DFT results

C$_{22}$H$_{14}$BrN$_3$ in Cc
functional: r2SCAN + SOC
valence spin splitting: 0.00 meV
conduction spin splitting: 0.00 meV

C$_{15}$H$_{16}$BrNO$_4$ in P2$_1$
functional: r2SCAN + SOC
valence spin splitting: 0.00 meV
conduction spin splitting: 0.00 meV

TlScB$_2$O$_6$ in R-3
functional: r2SCAN + SOC
valence spin splitting: 0.00 meV
valence spin splitting coefficient α: 0.00 eV Å
conduction spin splitting: 0.00 meV
conduction spin splitting coefficient α: 0.00 eV Å

KInP in C2/m
functional: r2SCAN + SOC
valence spin splitting: 0.00 meV
valence spin splitting coefficient α: 0.00 eV Å
conduction spin splitting: 0.00 meV
conduction spin splitting coefficient α: 0.00 eV Å

Ag$_2$O in Cmcm
functional: r2SCAN + SOC
valence spin splitting: 0.00 meV
valence spin splitting coefficient α: 0.00 eV Å
conduction spin splitting: 0.00 meV
conduction spin splitting coefficient α: 0.00 eV Å

KYPo2 in #166
functional: r2SCAN + SOC
valence spin splitting: 0.00 meV
valence spin splitting coefficient α: 0.00 eV Å
conduction spin splitting: 0.00 meV
conduction spin splitting coefficient α: 0.00 eV Å

NaTlCrO4 in P21/m
functional: r2SCAN + SOC
valence spin splitting: 0.00 meV
valence spin splitting coefficient α: 0.00 eV Å
conduction spin splitting: 0.00 meV
conduction spin splitting coefficient α: 0.00 eV Å

BiCa$_2$NaCl$_8$ in P2/m
functional: r2SCAN + SOC
valence spin splitting: 0.00 meV
valence spin splitting coefficient α: 0.00 eV Å
conduction spin splitting: 0.00 meV
conduction spin splitting coefficient α: 0.00 eV Å

InGa7O12 in P-1
functional: r2SCAN + SOC
valence spin splitting: 0.00 meV
valence spin splitting coefficient α: 0.00 eV Å
conduction spin splitting: 0.00 meV
conduction spin splitting coefficient α: 0.00 eV Å

LiAcS$_2$O$_8$ in P-3m1
functional: r2SCAN + SOC
valence spin splitting: 0.00 meV
valence spin splitting coefficient α: 0.00 eV Å
conduction spin splitting: 0.00 meV
conduction spin splitting coefficient α: 0.00 eV Å

MgTl$_2$F$_8$ in C2/m
functional: r2SCAN + SOC
valence spin splitting: 0.00 meV
valence spin splitting coefficient α: 0.00 eV Å
conduction spin splitting: 0.00 meV
conduction spin splitting coefficient α: 0.00 eV Å

KAuS$_2$O$_8$ in C2/c
functional: r2SCAN + SOC
valence spin splitting: 0.00 meV
valence spin splitting coefficient α: 0.00 eV Å
conduction spin splitting: 0.00 meV
conduction spin splitting coefficient α: 0.00 eV Å

Na2Ca3Br8 in C2/m
functional: r2SCAN + SOC
valence spin splitting: 0.00 meV
valence spin splitting coefficient α: 0.00 eV Å
conduction spin splitting: 0.00 meV
conduction spin splitting coefficient α: 0.00 eV Å

Ta$_2$ZnO$_6$ in P321
functional: r2SCAN + SOC
valence spin splitting: 15 meV
conduction spin splitting: 13 meV

BiAu$_2$K$_4$Sb in Amm2
functional: r2SCAN + SOC
valence spin splitting: 5 meV
valence spin splitting coefficient α: 0.13 eV Å
conduction spin splitting: 0.00 meV
conduction spin splitting coefficient α: 0.27 eV Å

KCdZn$_2$B$_2$O$_6$F in P-31c
functional: r2SCAN + SOC
valence spin splitting: 0.00 meV
valence spin splitting coefficient α: 0.00 eV Å
conduction spin splitting: 0.00 meV
conduction spin splitting coefficient α: 0.00 eV Å